First-principles data

Calculations on Ti4CoSn2 [I4/mcm] with DFT-PBE yield a largest spin moment on one atom of 0.000 μB. Calculations on Sr6Co3NiO12 [P1, triclinic] with DFT-r2SCAN yield a largest spin moment on one atom of 2.770 μB.